Crystal; Case; Method; Remark; Binding energy of the solute–V_Ta pair at neighbouring sites (positive = bound) [eV]; Ea(vacancy hop) − Ea(Ta self-hop), from barrier difference minus vacancy binding [eV]
V on Ta's site in amorphous Ru37Ta37N26; mean over sites; PBEsol on r2SCAN geometries; "not checked against measurements; a learned potential made the glass; only 1 site gave a value; sites were chosen for an easy hop of the host's atom"; -0.14; -0.29